Sr3MnN3 (space group P63/m, No. 176), ε_biax = +1% in the (0001) plane / PBEsol / net magnetization: 0.16 μB/atom